DFT results

Q: What does HSE06 give for Sr<sub>3</sub>CaO<sub>4</sub> (Pm-3m, No. 221) (remark: doubtful: it includes the strain energy of another functional's geometry)?
A: The excess enthalpy over a mechanical mixture of Fm-3m SrO and Fm-3m CaO is 34.89 meV per atom.

Task: estimate the r²SCAN result for CdHe<sub>2</sub>TiF<sub>6</sub> (Fm-3m, No. 225).
Answer: cell volume per atom 13.7 Å³/atom

Task: estimate the TPSSh result for Cs<sub>5</sub>CuO<sub>2</sub>Te (P4/mmm, No. 123) (P = 1.5 GPa).
Answer: theoretical E<sub>gap</sub> 1.82 eV

Task: estimate the r²SCAN result for Hf<sub>2</sub>TiMnAl<sub>3</sub> (P6mm, No. 183) (remark: doubtful).
Answer: ρ 7.423 g/cm3, average nearest-neighbor distance ⟨d<sub>NN</sub>⟩ 2.669 angstrom, a-axis lattice constant 5.220 angstrom, length of lattice vector c 5.125 angstrom, mean nearest-neighbor distance d<sub>NN</sub>(Ti) 2.464 angstrom and mean nearest-neighbor distance d<sub>NN</sub>(Mn) 2.464 angstrom

Task: estimate the r²SCAN result for Y<sub>5</sub>InN<sub>6</sub> (P2/m, No. 10) ((010) biaxial strain, ε = +2.4%).
Answer: cell volume per atom 14.9 Å³/atom

Task: estimate the r²SCAN result for Cs<sub>3</sub>KAu<sub>2</sub>AsP (Pm, No. 6) (remark: doubtful).
Answer: orientationally averaged electronic relative permittivity ε<sub>r</sub>,∞ 6.274 and long-wavelength refractive index n<sub>∞</sub> averaged over polarisation directions 2.505

Q: What does MACE-MPA-0+D3(BJ) (machine-learned potential) give for HgPbZn<sub>3</sub>S<sub>3</sub>Te<sub>2</sub> (Cm, No. 8)?
A: The formation energy per atom is -0.43 eV per atom.

Task: estimate the r²SCAN result for FeRhCoSi (F-43m, No. 216) (remark: without LO-TO splitting).
Answer: maximum zone-center phonon frequency (no LO-TO splitting) 293 1/cm